Q: What does HISS give for interstitial H near the interface of amorphous Al2O3 on amorphous In3GaZn2O8 (0.5 Å into the amorphous In3GaZn2O8 from interface 1, bonded to 1 O at charge +1, bonded to 1 Ga + 1 Zn at charge -1) (remark: one site in one model; a metastable level in HSE06; the same calculation in HSE06 missed its lab check)?
A: The (0/-1) charge transition level above the a-In3GaZn2O8 VBM is 2.56 eV.